| Crystal | Space group | Theory | Remark | Total magnetic moment per atom [μB/atom] |
|---|---|---|---|---|
| VSb2Te4 | R-3m | r²SCAN+rVV10 | the magnetic order is undecided | 0.43 |
| YIn4N5 | R-3m | r2SCAN | - | 0.00 |
| Ge5 O16 Si3 | P3_121 | r2SCAN | - | 0.00 |
| As4 Co1 Fe1 Rh1 Sb1 | P2_1/c | r²SCAN+rVV10 | the magnetic order is undecided | 0.37 |
| lanthanum niobium germanide La3Nb2Ge2 | Pmmm | r2SCAN | - | 0.14 |
| As2 Ca1 S6 Si1 | P-1 | r2SCAN | - | 0.00 |
| manganese chromium fluoride MnCrF7 | C2 | r²SCAN+U+rVV10 | - | 0.00 |
| manganese nickel silicide Mn5NiSi6 | P2_1 | r2SCAN | - | 0.77 |
| barium nickel chloride BaNi2Cl6 | P-31m | r²SCAN+U | the magnetic order is undecided | 0.44 |
| CuHg2NiO4 | P2/c | r2SCAN | - | 0.00 |
| scandium gallium oxide Sc3GaO4 | P-3 | r2SCAN | - | 0.00 |
| manganese zirconium fluoride MnZrF8 | C2 | r²SCAN+U | the magnetic order is undecided | 0.30 |